Calculations on a Ga atom (with a share of the trapped electrons; neighbours O at 1.87, 1.90 and 1.93 Å; nearest metal Ga at 2.46 Å; 1.66 Å from the defect) at an O vacancy (charge 0; the missing O was bonded to 3 Ga; nearest metals Ga at 1.7 Å, Ga at 1.9 Å, Ga at 3.1 Å, Ga at 3.2 Å and Ga at 3.7 Å) in amorphous Ga2O3 with r2SCAN ΔSCF (remark: not checked against measurements; a learned potential made the glass; includes a lasting rearrangement of the glass) yield a Ga 2p XPS binding energy shift vs. the mean over Ga atoms in the defect-free film of -0.49 eV.
Calculations on a Ga atom (neighbours O at 1.85, 1.86 and 1.88 Å; H at 1.70 Å; nearest metal Ga at 3.14 Å; 1.7 Å from the defect) at an O vacancy holding one H (charge +1; as H on metal; the missing O was bonded to 2 Ga and 1 Zn; nearest metals Ga at 1.8 Å, Ga at 2.1 Å, Ga at 3.2 Å, Zn at 3.4 Å and Zn at 3.4 Å) in amorphous mixed oxide of indium, gallium and zinc in the atomic proportions 1:1:2 with HSE06 ΔSCF on r2SCAN geometries (remark: not checked against measurements; a learned potential made the glass; includes a lasting rearrangement of the glass; without the cell's charged background, about 0.2 eV higher per unit of positive charge) yield a Ga 2p XPS binding energy shift vs. the mean over Ga atoms in the defect-free film of 0.66 eV.
With r2SCAN ΔSCF, we obtain for a Ga atom (with a share of the trapped electrons; neighbours O at 1.86, 1.87 and 1.89 Å; nearest metal Zn at 2.50 Å; 1.62 Å from the defect) at an O vacancy (charge 0; the missing O was bonded to 2 In, 1 Ga and 1 Zn; nearest metals Zn at 1.5 Å, Ga at 1.6 Å, In at 2.3 Å, In at 2.6 Å and Zn at 3.8 Å) in reduced-density amorphous InGaZnO4 (ρ = 5.53 g cm⁻³) (remark: not checked against measurements; a learned potential made the glass) a Ga 2p XPS binding energy shift vs. the mean over Ga atoms in the defect-free film of -0.37 eV.
With r2SCAN ΔSCF, we obtain for a Ga atom (neighbours O at 1.82, 1.87, 1.88 and 1.88 Å; nearest metal Ga at 2.87 Å; 3.72 Å from the defect) at interstitial H (charge +1; as a hydroxyl; nearest metals In at 2.5 Å, In at 2.7 Å, Ga at 3.0 Å, In at 3.2 Å and In at 3.3 Å) in amorphous In-Ga-Zn oxide (In:Ga:Zn = 1:4:1) (remark: not checked against measurements; a learned potential made the glass; without the cell's charged background, about 0.2 eV higher per unit of positive charge) a Ga 2p XPS binding energy shift vs. the mean over Ga atoms in the defect-free film of 0.34 eV.
Calculations on a Ga atom (with a share of the trapped electrons; neighbours O at 1.88, 1.90 and 1.94 Å; nearest metal Ga at 2.41 Å; 4.46 Å from the defect) at interstitial H (charge -1; as a hydroxyl; nearest metals Ga at 2.4 Å, Ga at 2.5 Å, Zn at 2.5 Å, Ga at 2.7 Å and Ga at 2.9 Å) in a-GaZnO (Ga:Zn = 1:1) with LAK ΔSCF on r2SCAN geometries (remark: not checked against measurements; a learned potential made the glass; metals trap two of the electrons, and in HSE06 such forms are almost never as stable as charge +1; includes a lasting rearrangement of the glass; without the cell's charged background, about 0.2 eV higher per unit of positive charge) yield a Ga 2p XPS binding energy shift vs. the mean over Ga atoms in the defect-free film of -0.13 eV.
With r2SCAN ΔSCF, we obtain for a Ga atom (neighbours O at 1.85, 1.86 and 1.87 Å; H at 1.67 Å; nearest metal Zn at 3.08 Å; 1.67 Å from the defect) at an O vacancy holding one H (charge -1; as H on metal; the missing O was bonded to 2 Ga and 1 Zn; nearest metals Zn at 1.7 Å, Ga at 1.8 Å, Ga at 2.6 Å, Zn at 2.9 Å and In at 3.2 Å) in amorphous In-Ga-Zn oxide (In:Ga:Zn = 2:1:2) (remark: not checked against measurements; a learned potential made the glass; it may ionize in a larger cell; metals trap two of the electrons, and in HSE06 such forms are almost never as stable as charge +1; includes a lasting rearrangement of the glass; without the cell's charged background, about 0.2 eV higher per unit of positive charge) a Ga 2p XPS binding energy shift vs. the mean over Ga atoms in the defect-free film of 0.20 eV.
Calculations on a Ga atom (with a share of the trapped electrons; neighbours O at 1.92, 2.07 and 2.16 Å; H at 1.70 Å; nearest metal Ga at 2.54 Å; 1.17 Å from the defect) at an O vacancy holding one H (charge -1; as H on metal; the missing O was bonded to 2 Ga and 1 Zn; nearest metals Ga at 1.2 Å, Ga at 1.8 Å, Zn at 2.5 Å, Ga at 3.3 Å and Ga at 3.3 Å) in amorphous Ga-Zn oxide (Ga:Zn = 5:1) with r2SCAN ΔSCF (remark: not checked against measurements; a learned potential made the glass; metals trap two of the electrons, and in HSE06 such forms are almost never as stable as charge +1; without the cell's charged background, about 0.2 eV higher per unit of positive charge) yield a Ga 2p XPS binding energy shift vs. the mean over Ga atoms in the defect-free film of -0.57 eV.
With r2SCAN ΔSCF on HSE06 geometries, we obtain for a Ga atom (bonded to 4 O at 1.78 to 1.86 Å; 0.6 Å into the β-Ga2O3 from the interface) in a stack of β-phase Ga2O3(010) with an amorphous SiO2 overlayer (remark: atoms' shifts narrowly missed their lab check; one small model of the interface) a Ga 2p CLS vs. the average BE in the β-Ga2O3 interior of -0.05 eV.
Calculations on As on N's site next to interstitial H in wurtzite GaN (P63mc) (charge +1, atom: Ga with 2 N at 1.85 Å, 1 H at 1.89 Å and 1 As at 2.27 Å, 1.9 Å from the defect) with PBEsol ΔSCF on r2SCAN geometries (remark: such values missed their lab check, which had only other elements) yield a Ga 2p binding energy shift with respect to the pristine bulk of 1.12 eV.
With HSE06 ΔSCF on r2SCAN geometries, we obtain for a Ga atom (neighbours O at 1.77, 1.86, 1.87 and 1.88 Å; nearest metal In at 2.76 Å; 2.41 Å from the defect) at an O vacancy (charge +2; the missing O was bonded to 2 In and 1 Ga; nearest metals In at 2.3 Å, Ga at 2.4 Å, In at 2.4 Å, In at 2.7 Å and Ga at 3.5 Å) in amorphous In-Ga-Zn oxide (In:Ga:Zn = 2:1:1) (remark: not checked against measurements; a learned potential made the glass; includes a lasting rearrangement of the glass; without the cell's charged background, about 0.2 eV higher per unit of positive charge) a Ga 2p XPS binding energy shift vs. the mean over Ga atoms in the defect-free film of -0.15 eV.
With LAK ΔSCF on r2SCAN geometries, we obtain for a Ga atom (with a share of the trapped electrons; neighbours O at 1.84, 1.88 and 2.00 Å; nearest metal Zn at 2.49 Å; 2.49 Å from the defect) at interstitial H (charge -1; as a hydroxyl; nearest metals Ga at 2.5 Å, Ga at 2.5 Å, Zn at 2.6 Å, Zn at 2.7 Å and Ga at 3.1 Å) in a-GaZnO (Ga:Zn = 2:1) (remark: not checked against measurements; a learned potential made the glass; metals trap two of the electrons, and in HSE06 such forms are almost never as stable as charge +1; includes a lasting rearrangement of the glass; without the cell's charged background, about 0.2 eV higher per unit of positive charge) a Ga 2p XPS binding energy shift vs. the mean over Ga atoms in the defect-free film of -0.31 eV.
Calculations on a Ga atom (with a share of the trapped electrons; neighbours O at 1.84, 1.86 and 1.99 Å; nearest metal Ga at 2.47 Å; 1.64 Å from the defect) at an O vacancy (charge 0; the missing O was bonded to 3 Ga; nearest metals Ga at 1.6 Å, Ga at 1.6 Å, Ga at 2.4 Å, Ga at 3.2 Å and Zn at 3.4 Å) in amorphous mixed oxide of indium, gallium and zinc in the atomic proportions 1:2:1 with HSE06 ΔSCF on r2SCAN geometries (remark: not checked against measurements; a learned potential made the glass) yield a Ga 2p XPS binding energy shift vs. the mean over Ga atoms in the defect-free film of -0.57 eV.